Computed values

compound & space group & system & functional & result \\
\hline
C$_2$HfNb & P-3m1 & in the unit cell of TaNbC$_2$ & PBEsol & density of states within about 0.2 eV of the Fermi level 0.325 states/eV per atom; mean Fermi velocity 5.352 10⁵ m/s; Drude plasma energy (mean over directions) 4.789 eV; Drude plasma energy (in the basal plane) 5.008 eV; Drude plasma energy (along c) 4.316 eV; resistivity times mean free path, ρλ (mean over directions) 12.28 10⁻¹⁶ Ω m² \\
GeSiTa & P4/nmm & in the unit cell of WGeSi & PBE & density of states within about 0.2 eV of the Fermi level 0.257 states/eV per atom \\
kotulskite (PdTe) & P63/mmc & +1.5% biaxial strain in the (0001) plane & r2SCAN & density of states within about 0.2 eV of the Fermi level 0.509 states/eV per atom; mean Fermi velocity 5.806 10⁵ m/s; Drude plasma energy (mean over directions) 5.808 eV; Drude plasma energy (in the basal plane) 5.289 eV; Drude plasma energy (along c) 6.728 eV; resistivity times mean free path, ρλ (mean over directions) 9.627 10⁻¹⁶ Ω m² \\
N$_2$NbTa & P-3m1 & in the unit cell of HfTaN$_2$ & AM05 & density of states within about 0.2 eV of the Fermi level 0.345 states/eV per atom; mean Fermi velocity 3.917 10⁵ m/s \\
C15 Mo$_2$Zr & Fd-3m & under 10 GPa pressure & r2SCAN & density of states within about 0.2 eV of the Fermi level 0.494 states/eV per atom; Drude plasma energy (mean over directions) 5.343 eV; resistivity times mean free path, ρλ (mean over directions) 11.33 10⁻¹⁶ Ω m² \\
NTaTi & P3m1 & - & RPBE & density of states within about 0.2 eV of the Fermi level 0.281 states/eV per atom; mean Fermi velocity 3.748 10⁵ m/s \\
HfS & P-6m2 & in the unit cell of TiS & PBEsol & density of states within about 0.2 eV of the Fermi level 0.085 states/eV per atom \\
Ag2CuAl & I-4m2 & - & r2SCAN & density of states within about 0.2 eV of the Fermi level 0.299 states/eV per atom; elastic constant C11 120.7 GPa; elastic constant C12 136.3 GPa; elastic constant C13 104.3 GPa; elastic constant C33 157.5 GPa; elastic constant C44 54.65 GPa \\